DFT results

## CuInSiTe4 in I-4
Boltzmann equation in r2SCAN+rVV10 results
κ_L,max/κ_L,min at 300 K (r2SCAN, BTE): 1.41
lowest directional κ_L at 300 K (r2SCAN, phonon BTE): 3.73 W/m·K
mean fractional phonon linewidth ⟨Γ/ω⟩ at T = 300 K from vdW-corrected r²SCAN: 1.2 %
orientation-averaged phonon thermal conductivity at 300 K from r²SCAN Boltzmann transport calculations: 4.24 W/m·K

## MgHg2Te3 in Cc
Boltzmann equation in r2SCAN+rVV10 results
κ_L,max/κ_L,min at 300 K (r2SCAN, BTE): 1.25
lowest directional κ_L at 300 K (r2SCAN, phonon BTE): 0.40 W/m·K
mean relative phonon linewidth at 300 K (BTE, r2SCAN): 7.57 %
average lattice thermal conductivity at 300 K (r2SCAN+rVV10): 0.438 W/m·K